| crystal | symmetry | theory | calculated lowest direct bandgap [eV] | theoretical density [g/cm^3] | formation energy with respect to competing phases [meV per atom] | experiment |
|---|---|---|---|---|---|---|
| YF3 | No. 159 | r2SCAN0 | 11.53 | 5.37 | 26 | YF3 (orthorhombic YF3 type, Pnma): density = 5.069 g/cm³ (X-ray density, X-ray diffraction) |